| Compound | Case | Theory | Remark | Total ionisation cross section σ$_{ion}$ for 70 eV electrons [Å²] | Total ionisation cross section σ$_{ion}$ for 100 eV electrons [Å²] | Total ionisation cross section σ$_{ion}$ for 200 eV electrons [Å²] | Total ionisation cross section σ$_{ion}$ for 500 eV electrons [Å²] | Total ionisation cross section σ$_{ion}$ for 1000 eV electrons [Å²] |
|---|---|---|---|---|---|---|---|---|
| gaseous RuCpMe(CO)2 | name: dicarbonyl(cyclopentadienyl)(methyl)ruthenium | binary-encounter-Bethe (BEB) theory on G0W0 levels//ωB97X-D3(BJ) | not checked against measurements | 27.3 | 26.9 | 21.7 | 13.0 | 7.93 |
| gaseous GaEt3 | name: triethylgallium (TEGa) | binary-encounter-Bethe (BEB) theory on G0W0 levels//ωB97X-D3(BJ) | not checked against measurements | 21.9 | 21.2 | 16.8 | 10.1 | 6.18 |
| gaseous AsCl2(hmds) | name: (bis(trimethylsilyl)amino)dichloroarsine | binary-encounter-Bethe (BEB) theory on Hartree-Fock orbitals with an ωB97M-V threshold | not checked against measurements | 34.0 | 32.8 | 25.5 | 14.7 | 8.86 |
| gaseous La(OMe)3 | name: trimethoxolanthanum | binary-encounter-Bethe (BEB) theory on G0W0 levels//ωB97X-D3(BJ) | not checked against measurements | 21.4 | 21.1 | 17.0 | 10.1 | 6.18 |
| gaseous MgCpPh | name: (cyclopentadienyl)(phenyl)magnesium | binary-encounter-Bethe (BEB) theory on Hartree-Fock orbitals with an ωB97M-V threshold | not checked against measurements | 26.2 | 25.2 | 19.7 | 11.4 | 6.89 |
| gaseous MoOCl(OH) | name: chloro(hydroxo)oxomolybdenum | binary-encounter-Bethe (BEB) theory on G0W0 levels//ωB97X-D3(BJ) | not checked against measurements | 11.8 | 11.7 | 9.55 | 5.77 | 3.54 |
| gaseous GeH2(OH) | name: dihydrido(hydroxo)germanium | binary-encounter-Bethe (BEB) theory on G0W0 levels//ωB97X-D3(BJ) | not checked against measurements | 6.36 | 6.13 | 4.81 | 2.80 | 1.69 |
| gaseous MoOClI | name: chloroiodooxomolybdenum | binary-encounter-Bethe (BEB) theory on G0W0 levels//ωB97X-D3(BJ) | not checked against measurements | 14.8 | 14.1 | 11.0 | 6.38 | 3.85 |
| gaseous [GaI3]2 | name: gallium triiodide dimer | binary-encounter-Bethe (BEB) theory on G0W0 levels//ωB97X-D3(BJ) | not checked against measurements | 37.3 | 34.3 | 25.4 | 14.4 | 8.72 |
| gaseous HfCl3(NHMe) | name: trichloro(methylamido)hafnium | binary-encounter-Bethe (BEB) theory on G0W0 levels//ωB97X-D3(BJ) | not checked against measurements | 19.7 | 19.0 | 14.8 | 8.57 | 5.16 |
| gaseous MgEt(NH2) | name: amido(ethyl)magnesium | binary-encounter-Bethe (BEB) theory on G0W0 levels//ωB97X-D3(BJ) | not checked against measurements | 12.6 | 11.9 | 9.15 | 5.23 | 3.13 |
| gaseous NiCpH | name: (cyclopentadienyl)hydridonickel | binary-encounter-Bethe (BEB) theory on G0W0 levels//ωB97X-D3(BJ) | not checked against measurements | 15.1 | 15.1 | 12.7 | 7.94 | 4.98 |
| gaseous GeH(NMe2) | name: (dimethylamido)hydridogermanium | binary-encounter-Bethe (BEB) theory on G0W0 levels//ωB97X-D3(BJ) | not checked against measurements | 12.8 | 12.2 | 9.36 | 5.35 | 3.21 |
| gaseous RuOBr | name: bromooxoruthenium | binary-encounter-Bethe (BEB) theory on G0W0 levels//ωB97X-D3(BJ) | not checked against measurements; a ground state's spin is unsure | 11.4 | 11.1 | 8.94 | 5.33 | 3.25 |
| gaseous Hf(OMe)4(OH2) | name: aquatetramethoxohafnium | binary-encounter-Bethe (BEB) theory on G0W0 levels//ωB97X-D3(BJ) | not checked against measurements | 26.7 | 26.7 | 21.9 | 13.2 | 8.12 |
| gaseous Co(OAc)3 | name: tris(acetato)cobalt | binary-encounter-Bethe (BEB) theory on Hartree-Fock orbitals with an ωB97M-V threshold | not checked against measurements; its ionization threshold is unsure | 21.4 | 22.2 | 19.4 | 12.4 | 7.77 |
| gaseous MoBr(CO) | name: bromo(carbonyl)molybdenum | binary-encounter-Bethe (BEB) theory on G0W0 levels//ωB97X-D3(BJ) | not checked against measurements | 13.5 | 12.9 | 10.1 | 5.90 | 3.57 |